PbAl2S3 (P-31m)
functional: r²SCAN
mean atomic volume: 25.0 Å3/atom

orthorhombic Co2 Fe1 Ni2 (Cmmm), (5 1 1)-oriented surface
functional: RPBE
remark: on (511), next to Fe and Ni
RPBE energy of H2 fragments coadsorbed on neighboring sites: -0.84 eV